Task: estimate the TASK on r2SCAN geometries result for cubic SiC (3C, F-43m) with 6.25% of the carbon atoms replaced by tellurium (3.0×10²¹ cm⁻³) (periodically repeated neutral dopants, lattice constants fixed at the undoped r2SCAN values, no SOC) (remark: the same calculation in HSE06 missed its lab check).
Answer: theoretical bandgap shift upon doping, measured between the host-like band edges -0.675 eV

Q: What does r²SCAN give for rock salt GaN with Zn on 4.17% of the cation sites and Si on 4.17% of the cation sites (stress-free, one quasi-random Ga44Zn2Si2N48 cell) (remark: the same calculation in r2SCAN+rVV10 missed its lab check)?
A: The energy referenced to the wurtzite polymorph is 936.3 meV per formula unit.

Task: estimate the GGA-PBEsol result for the perovskite polymorph of SrTiO3 ((001) film clamped to the lattice of SrNbO3, space group Ima2, pseudocubic axes a ≤ b) (remark: the same calculation in PBEsol on the r2SCAN+rVV10 structure missed its lab check).
Answer: ε_∞ along a 5.43, ε_∞ (E ∥ b) 5.43 and optical permittivity ε_∞ along c 5.90

Task: estimate the r²SCAN result for the 13 non-hydroxyl O atoms (those within 4 Å of the defect) at interstitial H (charge -1; as a hydroxyl; nearest metals Zn at 2.0 Å, Zn at 2.2 Å, Zn at 2.6 Å, In at 2.6 Å and Zn at 2.7 Å) in amorphous In-Zn oxide (In:Zn = 1:3) (remark: not checked against measurements; a learned potential made the glass; it may ionize in a larger cell; metals trap two of the electrons, and in HSE06 such forms are almost never as stable as charge +1; without the cell's charged background, about 0.2 eV higher per unit of positive charge).
Answer: mean O 1s ΔBE (initial state, same atoms, defective minus defect-free) -0.15 eV

Task: estimate the transition-state theory on rev-vdW-DF2//r2SCAN+rVV10 (no better than guessing on published processes) result for the initial uptake of MoCl5 after the inhibitor methanethiol (100 Pa; a full layer wherever it stays) on bare TiN(100) against amorphous SiO2 terminated by 4.1 OH per nm² (10 Pa precursor partial pressure) (remark: this method missed its lab check on sticking probabilities; first steps on ideal surfaces, not a film's selectivity; one patch of a glass that a learned potential made; the limits are for a further step that takes 1 s or no time; the slab has a lower form; this approach missed its lab check on selectivity; uptake on SiO2 may be too low; uptake on TiN(100) is rough).
Answer: log₁₀ of uptake rate on TiN(100) over SiO2 (lower limit, 250 °C) 0.9, log₁₀ of uptake rate on TiN(100) over SiO2 (lower limit, 400 °C) -2.5, upper limit of the common logarithm of the ratio of the uptake rate on the (100) surface of TiN to that on SiO2 at 250 °C 1.9 and upper limit of the common logarithm of the ratio of the uptake rate on the (100) surface of TiN to that on SiO2 at 400 °C 2.1

Task: estimate the transition-state theory on r2SCAN+rVV10 result for bis(ethylcyclopentadienyl)ruthenium adsorbed on a full inhibitor layer of pyridine (bound by pyridine → C5H4N* + ½ H2; 4.7 per nm²) on bare Cu(111) (1.48 nm² cell) (remark: not checked against measurements; with estimated vibrations).
Answer: log10 of the first-order rate constant for molecular desorption in s⁻¹ at 150 °C 12.1

Task: estimate the DD-PBE0 on HSE06 geometries result for a La-on-Al substitution (La_Al) in α-Al2O3 (charge +1, spin 1/2, about C1 symmetry, nucleus: O with 4 Al at 1.88 to 2.22 Å and 1 O at 2.08 Å, with the most spin).
Answer: Fermi contact hyperfine coupling a_iso of ¹⁷O -67.4 MHz, electron–nuclear dipolar coupling constant T for ¹⁷O (A∥ = A_iso + 2T) -87.9 MHz, ¹⁷O quadrupole coupling constant -8.86 MHz and spin density integrated over the atom's Voronoi cell 0.532 electrons

Task: estimate the B2GP-PLYP-D3(BJ)//ωB97X-D3(BJ) result for the gas-phase dissociation IrCp(NCMe) → Ir(NCMe) + Cp (NCMe: acetonitrile) (remark: not checked against measurements).
Answer: 0 K bond dissociation energy 3.64 eV

Q: What does RPBE//rev-vdW-DF2 give for breakdown of IrO(CH2CHCH2) already adsorbed on iridium (211) into IrO* and CH2CHCH2* (remark: this method puts whole depositions too far uphill)?
A: The ΔE_rxn (species adsorbed separately) is -1.27 eV.

Task: estimate the r²SCAN result for Ti on Cu's site in CuAl (space group C2/m) (the 4i Cu site whose nearest neighbor is Al at 2.49 Å, cell with β = 125°).
Answer: ΔV_rel, 240-site supercell 9.9 Å3, nearest defect atom–Cu distance 2.58 Å, off-center displacement of the Ti defect atom 0.15 Å and Q_Bader(Ti), defect atom 0.92 e

Q: What does r2SCAN+rVV10//rev-vdW-DF2 give for the dissociation of adsorbed SiF into adsorbed F and Si on the Co/Si-terminated CoSi(100) surface (remark: the same calculation in rev-vdW-DF2 missed its lab check; the slab's lower magnetic state isn't used)?
A: The activation energy from the adsorbed reactant is 1.02 eV.

Task: estimate the r2SCAN+rVV10 result for polar orthorhombic (Pca21) ZrO2 with Ti on 25% of the cation sites (at zero stress, single quasirandom Zr24Ti8O64 supercell without domain walls, tensor axes: 1 long axis, 3 along P (P = 0 in fluorite)) (remark: not checked against measurements; uncertain, as one strain is very soft).
Answer: piezoelectric strain coefficient d31 -58.9 pm/V, piezoelectric strain coefficient d32 -5.1 pm/V, piezoelectric strain coefficient d15 -46.6 pm/V and piezoelectric strain coefficient d24 6.1 pm/V

Q: What does B3LYP-D4/C-PCM with no outer waters give for the aqueous [CrO3F]⁻ ion (tetrahedral, spin multiplicity 1)?
A: The largest harmonic vibrational wave number ν̃ is 991 cm^-1.

Q: What does rev-vdW-DF2 give for the reaction SiCl2OH* → SiCl2* + OH* on Si-terminated tetragonal WSi2(112) (remark: this method missed its lab check; no saddle, as the path falls straight to the products; the top lies below the separated reactants or products)?
A: The E_a along the proposed path (from the adsorbed reactant) is -0.01 eV.

Q: What does r2SCAN on r2SCAN+rVV10 geometries give for the reaction Si-F + HCl → Si-Cl + HF of one molecule with one Si-F bond in FSG (SiOF) with 7 at.% F (modeled as Si36F8O68) (averaged over 3 representative bonds) (remark: the same calculation in r2SCAN+rVV10 missed its lab check on reaction energies; the glass is a bond-switching model)?
A: The reaction energy ΔE (from the isolated molecule and bare glass, byproduct released as gas, negative if favorable) is 0.76 eV.

Q: What does ωB97M-V/SMD//B3LYP-D4 give for H3PO4-assisted hydrolysis of the Si–N bond of Si(OH)-NH at a corner of the Si4(NH)6 cage (silicon nitride cluster model, other corners H-terminated) in aqueous solution (microsolvated by 3 additional waters, etchant at 1 mol L⁻¹, second alternative to the lowest-energy path found, associative mechanism) (remark: this method missed its lab check; the vibrations don't confirm a saddle; ωB97M-V's Si-N barriers are far below those from measured etch rates)?
A: The Gibbs energy of activation at 25 °C taken as the largest increase from the reactants or any preceding minimum is 73.4 kJ mol⁻¹.